Simulation summary

Within r2SCAN meta-GGA, trigonal CuAgLi (P3m1, No. 156) is found to have a formation enthalpy of 0.04 eV per atom.
Sn3GeO4 (P1) was studied in rVV10, where its cell volume per atom equals 19.3 Å^3/atom.